Calculated properties

1. monoclinic Ge2Bi2Te5 in Cm: GGA-PBEsol distance from germanium to the closest atom in its first coordination shell 2.739 Å, longest center-to-vertex distance in the Ge coordination polyhedron 3.252 Å
2. Ge6SSe2Te3 in C2: GGA-PBE distance from germanium to the closest atom in its first coordination shell 2.473 Å, longest center-to-vertex distance in the Ge coordination polyhedron 3.128 Å
3. monoclinic ordered CoGe0.25Si0.75 in P2_1: GGA-PBEsol distance from germanium to the closest atom in its first coordination shell 2.335 Å, longest center-to-vertex distance in the Ge coordination polyhedron 2.802 Å
4. monoclinic Pt3NiGe2Si2 in Pm: GGA-PBE distance from germanium to the closest atom in its first coordination shell 2.441 Å, longest center-to-vertex distance in the Ge coordination polyhedron 2.867 Å
5. Ge3SiO8 in P2: r2SCAN meta-GGA distance from germanium to the closest atom in its first coordination shell 1.850 Å, longest center-to-vertex distance in the Ge coordination polyhedron 1.961 Å
6. monoclinic GeSiN2O in Cm: GGA-PBE distance from germanium to the closest atom in its first coordination shell 1.790 Å, longest center-to-vertex distance in the Ge coordination polyhedron 1.861 Å
7. GeSi2O6 in C2, -2.4% uniaxial strain along [001]: GGA-PBE (remark: doubtful) distance from germanium to the closest atom in its first coordination shell 1.751 Å, longest center-to-vertex distance in the Ge coordination polyhedron 1.753 Å
8. monoclinic CoGe in C2/m: GGA-PBEsol distance from germanium to the closest atom in its first coordination shell 2.348 Å, longest center-to-vertex distance in the Ge coordination polyhedron 2.486 Å